{"compound": "amorphous In-Zn oxide (In:Zn = 1:2)", "system": "O atom (bonded to 2 In and 1 Zn; 2.78 Å from the defect) at an O vacancy (charge 0; the missing O was bonded to 2 In and 1 Zn; nearest metals Zn at 1.6 Å, In at 1.7 Å, In at 1.8 Å, In at 3.3 Å and Zn at 3.6 Å)", "method": "HSE06 on r2SCAN geometries", "remark": "such values missed their lab check; a learned potential made the glass", "C_Q(¹⁷O) [MHz]": 5.79}
{"compound": "amorphous mixed oxide of indium, gallium and zinc in the atomic proportions 1:3:6", "system": "O atom (bonded to 4 Zn at 1.95 to 2.09 Å), non-defective cell, melt-quench realization 5", "method": "DFT (r2SCAN)", "remark": "such values missed their lab check; a learned potential made the glass", "C_Q(¹⁷O) [MHz]": 1.77, "EFG asymmetry parameter η": 0.63}
{"compound": "indium gallium oxide (amorphous, 3 In per 1 Ga)", "system": "O atom (bonded to 2 In and 1 Ga; 3.39 Å from the defect) at an O vacancy (charge +2; the missing O was bonded to 2 In and 2 Ga; nearest metals Ga at 2.3 Å, In at 2.3 Å, Ga at 2.4 Å, In at 2.6 Å and Ga at 3.4 Å)", "method": "HSE06 on r2SCAN geometries", "remark": "such values missed their lab check; a learned potential made the glass; includes a lasting rearrangement of the glass", "C_Q(¹⁷O) [MHz]": 6.51}
{"compound": "amorphous In-Ga-Zn oxide (In:Ga:Zn = 1:3:2)", "system": "O atom (neighbours Zn at 1.84 Å (which has 4 O), Ga at 1.96 Å (4 O), In at 2.11 Å (5 O), Zn at 2.16 Å (5 O); 2.35 Å from the defect) at interstitial H (charge -1; as H on metal; nearest metals Ga at 1.8 Å, In at 2.1 Å, Ga at 2.5 Å, Zn at 2.6 Å and Ga at 2.6 Å)", "method": "HSE06 on r2SCAN geometries", "remark": "such values missed their lab check; a learned potential made the glass; usually not the lowest form at this charge", "C_Q(¹⁷O) [MHz]": 2.63, "EFG asymmetry parameter η": 0.48}
{"compound": "gallium zinc oxide (amorphous, 1 Ga per 2 Zn)", "system": "O atom (bonded to 1 Ga and 3 Zn; 3.68 Å from the defect) at interstitial H (charge -1; as H on metal; nearest metals Zn at 1.7 Å, Ga at 1.8 Å, Ga at 2.7 Å, Zn at 2.8 Å and Zn at 3.0 Å)", "method": "DFT (r2SCAN)", "remark": "such values missed their lab check; a learned potential made the glass; usually not the lowest form at this charge; includes a lasting rearrangement of the glass", "C_Q(¹⁷O) [MHz]": -2.65, "EFG asymmetry parameter η": 0.30}
{"compound": "amorphous mixed oxide of indium, gallium and zinc in the atomic proportions 1:1:2", "system": "O atom (bonded to 2 In, 1 Ga and 1 Zn; 3.91 Å from the defect) at an O vacancy with one H 2.4 Å away (charge -1; as H on metal; the missing O was bonded to 1 In, 1 Ga and 2 Zn; the metals nearest to the vacant site are Zn at 1.5 Å, Zn at 1.6 Å, In at 2.0 Å, Ga at 3.0 Å and Ga at 3.6 Å)", "method": "LAK on r2SCAN geometries", "remark": "such values missed their lab check; a learned potential made the glass; it may ionize in a larger cell; metals trap two of the electrons, and in HSE06 such forms are almost never as stable as charge +1; includes a lasting rearrangement of the glass", "C_Q(¹⁷O) [MHz]": 2.06}
{"compound": "amorphous In-Zn oxide (In:Zn = 1:5)", "system": "O atom (bonded to 1 In and 3 Zn at 1.94 to 2.17 Å), defect-free, quenched sample 5", "method": "HSE06 on r2SCAN geometries", "remark": "such values missed their lab check; a learned potential made the glass", "C_Q(¹⁷O) [MHz]": 2.03}
{"compound": "amorphous mixed oxide of indium, gallium and zinc in the atomic proportions 2:1:3", "system": "O atom (bonded to 3 In; to 3 In and 1 Zn without the defect; 2.93 Å from the defect) at an O vacancy with one H 3.7 Å away (charge +1; as H on metal; the missing O was bonded to 3 In and 2 Zn; the metals nearest to the vacant site are Zn at 2.2 Å, In at 2.2 Å, In at 2.3 Å, In at 2.5 Å and Zn at 2.5 Å)", "method": "LAK on r2SCAN geometries", "remark": "such values missed their lab check; a learned potential made the glass", "C_Q(¹⁷O) [MHz]": 4.66}
{"compound": "amorphous Ga-Zn oxide (Ga:Zn = 1:1)", "system": "O atom (bonded to 1 Ga and 3 Zn at 1.92 to 2.18 Å), defect-free, quenched sample 4", "method": "DFT (r2SCAN)", "remark": "such values missed their lab check; a learned potential made the glass", "C_Q(¹⁷O) [MHz]": -2.47, "EFG asymmetry parameter η": 0.71}
{"compound": "InGaZnO₄ with an amorphous structure", "system": "O atom (bonded to 2 Ga and 1 Zn; 3.30 Å from the defect) at an O vacancy with one H 4.2 Å away (charge -1; as H on metal; the missing O was bonded to 2 In, 1 Ga and 1 Zn; the metals nearest to the vacant site are In at 1.6 Å, In at 2.0 Å, Zn at 2.2 Å, Ga at 3.3 Å and Ga at 3.4 Å)", "method": "DFT (r2SCAN)", "remark": "such values missed their lab check; a learned potential made the glass; metals trap two of the electrons, and in HSE06 such forms are almost never as stable as charge +1", "C_Q(¹⁷O) [MHz]": 5.50, "EFG asymmetry parameter η": 0.39}
{"compound": "In₂O₃ with an amorphous structure", "system": "O atom (bonded to 4 In; 3.80 Å from the defect) at interstitial H (charge -1; as H on metal; nearest metals In at 1.9 Å, In at 2.1 Å, In at 2.9 Å, In at 3.3 Å and In at 3.4 Å)", "method": "DFT (r2SCAN)", "remark": "such values missed their lab check; a learned potential made the glass; usually not the lowest form at this charge", "C_Q(¹⁷O) [MHz]": 2.31, "EFG asymmetry parameter η": 0.38}
{"compound": "amorphous mixed oxide of indium, gallium and zinc in the atomic proportions 3:1:1", "system": "O atom (bonded to 3 In and 1 Ga; 3.13 Å from the defect) at interstitial H (charge +1; as a hydroxyl; nearest metals Zn at 2.4 Å, In at 2.6 Å, In at 2.7 Å, In at 2.8 Å and In at 3.4 Å)", "method": "HSE06 on r2SCAN geometries", "remark": "such values missed their lab check; a learned potential made the glass", "C_Q(¹⁷O) [MHz]": 3.44}
{"compound": "indium gallium oxide (amorphous, 1 In per 5 Ga)", "system": "O atom (bonded to 1 In and 2 Ga; 3.17 Å from the defect) at interstitial H (charge +1; as a hydroxyl; nearest metals Ga at 2.3 Å, Ga at 2.5 Å, In at 2.8 Å, Ga at 2.8 Å and In at 3.3 Å)", "method": "LAK on r2SCAN geometries", "remark": "such values missed their lab check; a learned potential made the glass; includes a lasting rearrangement of the glass", "C_Q(¹⁷O) [MHz]": 5.77}
{"compound": "amorphous In-Ga-Zn oxide (In:Ga:Zn = 3:2:1)", "system": "O atom (bonded to 2 In, 1 Ga and 1 Zn; 2.77 Å from the defect) at an O vacancy (charge 0; the missing O was bonded to 2 In, 1 Ga and 1 Zn; nearest metals Ga at 1.5 Å, In at 2.1 Å, In at 2.6 Å, Zn at 2.9 Å and Zn at 3.0 Å)", "method": "HSE06 on r2SCAN geometries", "remark": "such values missed their lab check; a learned potential made the glass", "C_Q(¹⁷O) [MHz]": -3.99}
{"compound": "amorphous In-Ga-Zn oxide (In:Ga:Zn = 5:1:6)", "system": "O atom (bonded to 1 In and 3 Zn; 2.37 Å from the defect) at an O vacancy with one H 2.1 Å away (charge -1; as H on metal; the missing O was bonded to 2 In and 2 Zn; the metals nearest to the vacant site are In at 1.4 Å, Zn at 2.2 Å, Zn at 2.6 Å, Zn at 2.7 Å and In at 2.7 Å)", "method": "DFT (r2SCAN)", "remark": "such values missed their lab check; a learned potential made the glass; the structure isn't a minimum in HSE06; it may ionize in a larger cell; metals trap two of the electrons, and in HSE06 such forms are almost never as stable as charge +1; the sign means little, as η is near 1", "C_Q(¹⁷O) [MHz]": -3.33, "EFG asymmetry parameter η": 0.94}
{"compound": "amorphous In-Ga oxide (In:Ga = 1:1)", "system": "O atom (bonded to 1 In and 2 Ga; to 3 Ga without the defect; 1.51 Å from the defect) at an O vacancy (charge +2; the missing O was bonded to 1 In and 2 Ga; nearest metals Ga at 1.8 Å, In at 1.9 Å, Ga at 2.9 Å, Ga at 3.2 Å and In at 3.7 Å)", "method": "LAK on r2SCAN geometries", "remark": "such values missed their lab check; a learned potential made the glass", "C_Q(¹⁷O) [MHz]": 4.90}